Computed values

Within LC-ωPBE-D3(BJ)/SMD//B3LYP-D4, the aqueous cleavage of the Si-O bond of Si(OH)F2-OSi(OH)3 (a cluster model of SiO2) by HF (3 further explicit waters, etchant at 1 mol/L, associative path) (remark: this method missed its lab check; in ωB97M-V/SMD it lies below a neighboring minimum, so is no barrier from that side) is found to have a free energy of the third transition state (Si-O bond breaking) with respect to the isolated reactants at 25 °C of 34.0 kJ/mol. hexagonal SiC (4H, P6₃mc) with 1.3×10²¹ B atoms/cm³ occupying 2.78% of the Si positions (periodic array of neutral dopants, site beside 4 C (hexagonal), at the undoped r2SCAN lattice, site symmetry 3m, no spin-orbit coupling) was studied in HSE06 on r2SCAN geometries (remark: this method missed its lab check; another form is close in energy, and other methods may prefer it), where its free-hole optical mass m_opt equals 0.957 m0 and its bare free-carrier plasmon energy equals 1.39 eV. S incorporated on the Si sublattice in NiSi₂ (Fm3̄m, #225) was studied in PBEsol (remark: not checked against measurements), where its formation energy relative to the unstrained crystal at -1.5% hydrostatic volume strain equals 42 meV, its formation energy relative to the unstrained crystal at +1.5% hydrostatic volume strain equals -41 meV, its E_f(ε) − E_f(0) for biaxial strain ε = -2% in the (001) plane equals 49 meV, its E_f(ε) − E_f(0) for biaxial strain ε = +2% in the (001) plane equals -36 meV, its formation energy change ΔE_form (uniaxial stress ∥ [100], -1% strain) equals 6 meV and its formation energy change ΔE_form (uniaxial stress ∥ [100], +1% strain) equals -3 meV. Within r2SCAN on r2SCAN+rVV10 geometries, a Si atom (bonded to 2 F, and to O of the surface) of intact adsorbed SiF2 on hydroxylated α-cristobalite SiO₂(101) (single silanols, 4.9 OH/nm²) (coverage 0.61 per nm²) (remark: at best metastable, as a reacted form is lower) is found to have a ground-state QTAIM charge of Si of 1.73 e, a Bader charge of Si with the core hole (hole charge included) of 2.17 e and a Bader electron gain ΔN of the adsorbate in response to core ionization (overestimates the transferred charge) of 0.24.